Computed values

crystal & space group & theory & ΔE_f [eV/atom] \\
\hline
HfTiNb₂O₈ & Cm & DFT (PBE) & -2.91 \\